Calculated properties

Crystal, Case, Method, Remark, Bond dissociation energy at 0 K [eV]
gas-phase dissociation Sb(NHMe)3 → Sb(NHMe)2 + NHMe, -, B2GP-PLYP-D3(BJ)//ωB97X-D3(BJ), not checked against measurements, 2.61
dissociation of HfF₄(AsH₃) into HfF₃(AsH₃) and F in the gas phase, -, CCSD(T)//ωB97X-D3(BJ), not checked against measurements, 7.04
gas-phase dissociation SbMe2(NHtBu) → SbMe(NHtBu) + CH3, -, ωB97M-V//ωB97X-D3(BJ), not checked against measurements, 2.45
gas-phase dissociation Ru(CO)4(py) → Ru(CO)3(py) + CO, py: pyridine, ωB97M-V//ωB97X-D3(BJ), not checked against measurements, 1.11
gas-phase dissociation PtCp2 → PtCp + Cp, -, B2GP-PLYP-D3(BJ)//ωB97X-D3(BJ), not checked against measurements, 3.72
gas-phase dissociation AcOnBu → CH3CH2CH2CH2O + CH3CO, parent molecule: butyl acetate, CCSD(T)//ωB97X-D3(BJ), not checked against measurements, 4.27
the gas-phase dissociation MgPhCl → MgCl + Ph, -, PBE0-D3(BJ)//ωB97X-D3(BJ), not checked against measurements, 2.90
gas-phase dissociation V(NtBu)F3 → VF3 + NtBu, -, B2GP-PLYP-D3(BJ)//ωB97X-D3(BJ), not checked against measurements, 4.74
gas-phase dissociation Co(CO)2(NO)(thf) → Co(CO)(NO)(thf) + CO, thf: tetrahydrofuran, PBE0-D3(BJ)//ωB97X-D3(BJ), not checked against measurements, 1.17
gas-phase dissociation YCl2(NEt2) → YCl2 + NEt2, -, B2GP-PLYP-D3(BJ)//ωB97X-D3(BJ), not checked against measurements, 3.85
dissociation of MgH(NiPr₂) into Mg(NiPr₂) and H in the gas phase, -, ωB97M-V//ωB97X-D3(BJ), not checked against measurements, 3.15
gas-phase dissociation P(NH2)(OtBu)2 → P(OtBu)2 + NH2, -, r²SCAN-D4//ωB97X-D3(BJ), not checked against measurements, 3.34
gas-phase dissociation Cu(acac)(py) → Cu(py) + acac, "acac: acetylacetonato, py: pyridine", r²SCAN-D4//ωB97X-D3(BJ), not checked against measurements, 4.16
the gas-phase dissociation SbCl2(NEtMe) → SbCl(NEtMe) + Cl, -, B2GP-PLYP-D3(BJ)//ωB97X-D3(BJ), not checked against measurements, 3.47
gas-phase dissociation PtCl2(tmeda) → PtCl2 + tmeda, tmeda: tetramethylethylenediamine, ωB97M-V//ωB97X-D3(BJ), not checked against measurements, 3.42
gas-phase dissociation CoCp(py) → CoCp + pyridine, py: pyridine, ωB97M-V//ωB97X-D3(BJ), not checked against measurements, 1.37
the gas-phase dissociation CrO2(OiPr)2 → CrO2(OiPr) + OiPr, -, r²SCAN-D4//ωB97X-D3(BJ), not checked against measurements; the double hybrid and the other functionals disagree, 3.47